Calculations on Si2CN4 in Aea2 (-1% biaxial strain in the (001) plane) with PBE yield an energy relative to the unstrained cell of 3.619 meV/atom and a mean in-plane stress, positive in tension of -3.995 GPa.

Calculations on Mg$_{4}$TiSnO$_{8}$ in F$\bar{4}$3m, cubic (shear strain of +1.5% between the [110] and [001] directions) with PBEsol yield an energy relative to the unstrained cell of 0.710 meV/atom and a shear stress of 1.404 GPa.

With MACE-MPA-0 (machine-learned potential), we obtain for VMnB$_{4}$ in Pmmm, orthorhombic (-2.4% (100) biaxial strain) an energy relative to the unstrained cell of 15.76 meV/atom and a mean in-plane stress, positive in tension of -14.68 GPa.

Calculations on GeSi$_{2}$N$_{4}$ in Pm, monoclinic (under uniaxial strain of +1.5% in the [010] direction) with PET-OMat-S (machine-learned potential) yield an energy relative to the unstrained cell of 3.292 meV/atom and a uniaxial stress, positive in tension of 6.181 GPa.